## CaPdAu in Imma
r2SCAN results
electric field gradient Vzz at Au: -30.0 ×10²¹ V/m²
EFG asymmetry parameter η at the Au site: 0.00
abs(CQ) for Au: 396 MHz
highest NQR transition frequency for Au: 198 MHz

## ZrIrZn2 in Pmmn
r2SCAN results
electric field gradient Vzz at Ir: -8.35 ×10²¹ V/m²
EFG asymmetry parameter η at the Ir site: 0.40

## NiIr2 in Immm
r2SCAN results
electric field gradient Vzz at Ir: -5.99 ×10²¹ V/m²
EFG asymmetry parameter η at the Ir site: 0.03

## Hf2VPt in P4/mmm
r2SCAN results
electric field gradient Vzz at Hf: 1.26 ×10²¹ V/m²
abs(CQ) for Hf: 103 MHz
highest NQR transition frequency for Hf: 22.1 MHz

## Pd5AuSi in P4/mmm
r2SCAN results
electric field gradient Vzz at Au: 3.36 ×10²¹ V/m²
EFG asymmetry parameter η at the Au site: 0.00
abs(CQ) for Au: 44.5 MHz
highest NQR transition frequency for Au: 22.2 MHz
electric field gradient Vzz at Si: 0.12 ×10²¹ V/m²

## TiNiSi-type LaPtSn
r2SCAN results
electric field gradient Vzz at Pt: 11.2 ×10²¹ V/m²
EFG asymmetry parameter η at the Pt site: 0.57

## Tl2SrHgBr6 in R3
r2SCAN+rVV10 results
electric field gradient Vzz at Hg: 3.51 ×10²¹ V/m²
EFG asymmetry parameter η at the Hg site: 0.00

## Sc2HfPt3Ge3 in Amm2
r2SCAN results
electric field gradient Vzz at Hf: 3.27 ×10²¹ V/m²
EFG asymmetry parameter η at the Hf site: 0.62

## Cs4AuICl2 in I4/mmm
r2SCAN+rVV10 results
electric field gradient Vzz at Au: 0.196 ×10²¹ V/m²
EFG asymmetry parameter η at the Au site: 0.00
abs(CQ) for Au: 2.60 MHz
highest NQR transition frequency for Au: 1.30 MHz

## KMgAuSe2 in Cmme
r2SCAN+rVV10 results
electric field gradient Vzz at Au: -48.0 ×10²¹ V/m²
EFG asymmetry parameter η at the Au site: 0.51
abs(CQ) for Au: 635 MHz
highest NQR transition frequency for Au: 331 MHz

## pyrite-type OsSe2
r2SCAN results
electric field gradient Vzz at Os: -9.88 ×10²¹ V/m²
EFG asymmetry parameter η at the Os site: 0.00
abs(CQ) for Os: 205 MHz
highest NQR transition frequency for Os: 103 MHz

## ScIrGaAl4 in P4/mmm
r2SCAN results
electric field gradient Vzz at Ir: 8.84 ×10²¹ V/m²
EFG asymmetry parameter η at the Ir site: 0.00
abs(CQ) for Ir: 174 MHz
highest NQR transition frequency for Ir: 87.2 MHz

## La6NiAu2N in P21/c
r2SCAN results
electric field gradient Vzz at Au: 15.5 ×10²¹ V/m²
EFG asymmetry parameter η at the Au site: 0.78

## SrYAuTe3 in Pnma
r2SCAN+rVV10 results
electric field gradient Vzz at Au: 4.45 ×10²¹ V/m²
EFG asymmetry parameter η at the Au site: 0.30
abs(CQ) for Au: 58.9 MHz
highest NQR transition frequency for Au: 29.9 MHz

## BaMg2AuIn in I4mm
r2SCAN results
electric field gradient Vzz at Au: -10.2 ×10²¹ V/m²
EFG asymmetry parameter η at the Au site: 0.00
abs(CQ) for Au: 135 MHz
highest NQR transition frequency for Au: 67.4 MHz

## LaAuZn2Al in Imm2
r2SCAN results
electric field gradient Vzz at Au: 7.27 ×10²¹ V/m²
EFG asymmetry parameter η at the Au site: 0.35

## Ag5AuSe3 in P-1
r2SCAN results
electric field gradient Vzz at Au: 24.6 ×10²¹ V/m²
EFG asymmetry parameter η at the Au site: 0.48
abs(CQ) for Au: 325 MHz
highest NQR transition frequency for Au: 169 MHz

## VNi2Ir2 in C2/m
r2SCAN results
electric field gradient Vzz at Ir: -6.16 ×10²¹ V/m²
EFG asymmetry parameter η at the Ir site: 0.50
abs(CQ) for Ir: 122 MHz
highest NQR transition frequency for Ir: 63.2 MHz

## Ca2PtAu in P21/m
r2SCAN results
electric field gradient Vzz at Pt: 10.6 ×10²¹ V/m²
EFG asymmetry parameter η at the Pt site: 0.43
electric field gradient Vzz at Au: 15.9 ×10²¹ V/m²
EFG asymmetry parameter η at the Au site: 0.75
abs(CQ) for Au: 211 MHz
highest NQR transition frequency for Au: 115 MHz

## ZrPt3 in P63/mmc
r2SCAN results
electric field gradient Vzz at Pt: 13.4 ×10²¹ V/m²
EFG asymmetry parameter η at the Pt site: 0.49

## KTlOs2O8 in C2/m
r2SCAN results
electric field gradient Vzz at Os: -16.2 ×10²¹ V/m²
EFG asymmetry parameter η at the Os site: 0.40
abs(CQ) for Os: 337 MHz
highest NQR transition frequency for Os: 173 MHz

## Pt3AuBi8 in R-3
r2SCAN+rVV10 results
electric field gradient Vzz at Pt: -2.74 ×10²¹ V/m²
EFG asymmetry parameter η at the Pt site: 0.62
electric field gradient Vzz at Au: 0.79 ×10²¹ V/m²
EFG asymmetry parameter η at the Au site: 0.00
abs(CQ) for Au: 10.5 MHz
highest NQR transition frequency for Au: 5.23 MHz

## IrPTe in P213
r2SCAN results
electric field gradient Vzz at Ir: -6.05 ×10²¹ V/m²
EFG asymmetry parameter η at the Ir site: 0.00
abs(CQ) for Ir: 119 MHz
highest NQR transition frequency for Ir: 59.7 MHz

## SrF3 in Cmcm
r2SCAN results
electric field gradient Vzz at Sr: 4.87 ×10²¹ V/m²
EFG asymmetry parameter η at the Sr site: 0.51
abs(CQ) for Sr: 36.0 MHz
highest NQR transition frequency for Sr: 5.86 MHz

## Ca2AuP in Amm2
r2SCAN results
electric field gradient Vzz at Au: 45.7 ×10²¹ V/m²
EFG asymmetry parameter η at the Au site: 0.22
abs(CQ) for Au: 604 MHz
highest NQR transition frequency for Au: 305 MHz

## Ba6AuSe2I3 in C2/m
r2SCAN+rVV10 results
electric field gradient Vzz at Au: -0.74 ×10²¹ V/m²
EFG asymmetry parameter η at the Au site: 0.36
abs(CQ) for Au: 9.77 MHz
highest NQR transition frequency for Au: 4.99 MHz

## SrIr3Cu2 in P6/mmm
r2SCAN results
electric field gradient Vzz at Ir: -21.0 ×10²¹ V/m²
EFG asymmetry parameter η at the Ir site: 0.22

## CaYMgZn in P4mm
r2SCAN results
electric field gradient Vzz at Mg: 0.09 ×10²¹ V/m²
EFG asymmetry parameter η at the Mg site: 0.00
abs(CQ) for Mg: 0.427 MHz
highest NQR transition frequency for Mg: 0.128 MHz
electric field gradient Vzz at Zn: 0.21 ×10²¹ V/m²

## Ir2In9 in P21/c
r2SCAN results
electric field gradient Vzz at Ir: 4.52 ×10²¹ V/m²
EFG asymmetry parameter η at the Ir site: 0.56
abs(CQ) for Ir: 89.1 MHz
highest NQR transition frequency for Ir: 46.8 MHz

## La2IrSn in P21/m
r2SCAN results
electric field gradient Vzz at Ir: -35.8 ×10²¹ V/m²
EFG asymmetry parameter η at the Ir site: 0.73
abs(CQ) for Ir: 707 MHz
highest NQR transition frequency for Ir: 384 MHz

## Cs2NaAu3F12 in R-3
r2SCAN results
electric field gradient Vzz at Au: -18.3 ×10²¹ V/m²
EFG asymmetry parameter η at the Au site: 0.10
abs(CQ) for Au: 242 MHz
highest NQR transition frequency for Au: 121 MHz

## Sc3Mg3Pt2Au in P-62m
r2SCAN results
electric field gradient Vzz at Pt: 9.60 ×10²¹ V/m²
EFG asymmetry parameter η at the Pt site: 0.00
electric field gradient Vzz at Au: 13.7 ×10²¹ V/m²
EFG asymmetry parameter η at the Au site: 0.00